{"compound": "monoclinic Cu2SiS3", "space_group": "Cc", "system": "+3.6% shear strain between [010] and [100]", "method": "DFT (r2SCAN)", "strain energy [meV atom⁻¹]": 3.026, "τ_shear [GPa]": 1.541}